Simulation summary

According to DFT (r2SCAN), the (010) face of Ti$_2$O$_3$ (titanium sesquioxide) (Fddd, no. 70) has an E$_{vac}$ − E$_F$ of 2.88 eV. When Ti2O3 (R-3c) is measured, the work function is 3.9 eV (single crystal, (10-12) face, UHV cleaved). At the DFT (r2SCAN) level, Nb$_3$Pd(100) surface (Pm$\bar{3}$n, no. 223) shows an E$_{vac}$ − E$_F$ of 4.09 eV. At the DFT (r2SCAN) level, the (011) surface of NbVAsP (P21/m) shows an E$_{vac}$ − E$_F$ of 4.85 eV. According to DFT (r2SCAN), GaNbV$_2$(111) surface (P4$_2$/mmc, no. 131) has an E$_{vac}$ − E$_F$ of 3.92 eV. According to r²SCAN+rVV10, LiTe$_4$V$_3$(10$\bar{1}$0) surface (P6$_3$/mmc, no. 194) has an E$_{vac}$ − E$_F$ of 3.78 eV. At the DFT (r2SCAN) level, BeFeIr$_2$(311) surface (Fm$\bar{3}$m, no. 225) shows an E$_{vac}$ − E$_F$ of 4.50 eV. At the DFT (r2SCAN) level, Cu$_3$Ni$_2$(10$\bar{1}$0) surface (P$\bar{3}$m1, no. 164) shows an E$_{vac}$ − E$_F$ of 4.73 eV. According to DFT (PBEsol), CrGa$_3$Ru$_4$(116) surface (I4/mmm, no. 139) has an E$_{vac}$ − E$_F$ of 4.70 eV. At the DFT (r2SCAN) level, the (10-11) surface of Sc3PtZn2 (P-3m1) shows an E$_{vac}$ − E$_F$ of 3.43 eV. According to DFT (r2SCAN), Al$_9$Fe$_2$(10$\bar{2}$) surface (P2$_1$/c, no. 14) has an E$_{vac}$ − E$_F$ of 4.13 eV. At the DFT (r2SCAN) level, the (201) surface of V6InSn (Pm-3) shows an E$_{vac}$ − E$_F$ of 4.12 eV. According to DFT (r2SCAN), the (331) surface of Mn2NbAl (Fm-3m) has an E$_{vac}$ − E$_F$ of 3.87 eV. At the DFT (r2SCAN) level, the (201) surface of Mo2TcB2 (P4/mbm) shows an E$_{vac}$ − E$_F$ of 4.81 eV. At the DFT (r2SCAN) level, Fe$_3$Mn$_2$(021) surface (Cmme, no. 67) shows an E$_{vac}$ − E$_F$ of 3.83 eV. According to DFT (r2SCAN), the (001) surface of Mn3Co (Cmcm) has an E$_{vac}$ − E$_F$ of 4.59 eV. At the DFT (r2SCAN) level, AlCoMn(131) surface (Cmcm, no. 63) shows an E$_{vac}$ − E$_F$ of 4.66 eV. At the DFT (r2SCAN) level, MnNi$_2$(001) surface (I4/mmm, no. 139) shows an E$_{vac}$ − E$_F$ of 4.56 eV. According to DFT (r2SCAN), Al$_3$CoCr$_4$(104) surface (P4/mmm, no. 123) has an E$_{vac}$ − E$_F$ of 4.70 eV. At the DFT (PBEsol) level, H$_3$Mo$_2$Re$_2$(021) surface (Pbam, no. 55) shows an E$_{vac}$ − E$_F$ of 4.58 eV. According to r²SCAN+rVV10, Ni$_3$Te$_4$(001) surface (C2/m, no. 12) (without spin polarization) has an E$_{vac}$ − E$_F$ of 4.77 eV. According to DFT (r2SCAN), Fe$_3$Si$_2$Y(30$\bar{3}$1) surface (P6/mmm, no. 191) has an E$_{vac}$ − E$_F$ of 3.74 eV. According to DFT (r2SCAN), ordered MnCo$_2$Ge$_{0.5}$Si$_{0.5}$(112) surface (P4/mmm, no. 123) has an E$_{vac}$ − E$_F$ of 4.68 eV. At the DFT (r2SCAN) level, Ga$_3$Pt$_2$Si(211) surface (Pn$\bar{3}$m, no. 224) shows an E$_{vac}$ − E$_F$ of 4.49 eV. According to DFT (r2SCAN), Co$_3$CuNi$_4$(102) surface (P4/mmm, no. 123) has an E$_{vac}$ − E$_F$ of 4.59 eV. At the DFT (r2SCAN) level, Mn$_6$NbV$_2$(001) surface (Fmmm, no. 69) shows an E$_{vac}$ − E$_F$ of 3.93 eV. According to DFT (r2SCAN), the (015) surface of W2MnB4 (Immm) has an E$_{vac}$ − E$_F$ of 4.86 eV. At the DFT (r2SCAN) level, B$_2$Fe$_5$P(001) surface (I4/mcm, no. 140) shows an E$_{vac}$ − E$_F$ of 4.84 eV. At the DFT (r2SCAN) level, B20 manganese monosilicide(110) surface (P2$_1$3, no. 198) shows an E$_{vac}$ − E$_F$ of 4.93 eV. According to DFT (r2SCAN), ordered Sn$_{0.5}$Ge$_{0.5}$(201) surface (C2/m, no. 12) has an E$_{vac}$ − E$_F$ of 4.57 eV. At the DFT (r2SCAN) level, Al$_3$MnTi$_4$(201) surface (P4/mmm, no. 123) shows an E$_{vac}$ − E$_F$ of 4.40 eV. According to r²SCAN+rVV10, the (201) surface plane of AuY4Te3 (No. 65) has an E$_{vac}$ − E$_F$ of 3.23 eV. According to DFT (r2SCAN), Bi$_2$NiO$_6$(100) surface (P4$_2$/mnm, no. 136) has an E$_{vac}$ − E$_F$ of 6.75 eV.